compound	space group	case	functional	remark	result	experiment
ordered SnHf₀.₅Zr₀.₅O₃	No. 123	-	r2SCAN	-	calculated direct gap Eg,dir 2.115 eV	-
Hf₂Zr₂GeO₁₀	No. 166	-	MACE-MPA-0 (machine-learned potential)	-	lowest zone-centre optic mode frequency (negative when imaginary) -121.7 cm-1	-
Au₇Ag₃Sn₂Bi₃	No. 156	at 4.5 GPa	LDA (VWN)	-	average DOS within approximately ±0.4 eV of the Fermi level 0.346 states/eV per atom	-
alpha-MnTe	P63/mmc	-	PBEsol	doubtful	average DOS within approximately ±0.2 eV of the Fermi level 0.197 states/eV per atom	-
FeNiTe2	P-3m1	-3% biaxial strain in the (10-10) plane	PBEsol	-	cell volume per atom 17 Å^3/atom	-
BiMoN₃	No. 99	-	PBE	-	mass per unit volume 7.771 g cm⁻³; mean nearest-neighbour distance 1.985 Å; a-axis lattice constant 3.872 Å; c 4.946 Å; mean distance d_avg of the 4 nearest atoms from the Bi site 2.370 Å	-
wurtzite AlAs	P63mc	-	PBEsol+D3(BJ)	-	Hill shear modulus 37.70 GPa; Young's modulus E in the Hill approximation 97.20 GPa; elastic tensor component C11 132.8 GPa; elastic tensor component C12 55.66 GPa; elastic tensor component C13 40.57 GPa	AlAs (F-43m): shear modulus 42.4 GPa, Young's modulus 116 GPa
ordered Bi₂S₁.₅Te₁.₅	-	two-dimensional crystal, +2.4% biaxial strain in its plane	PBE+D3(BJ)	-	ionization energy 5.6 eV	-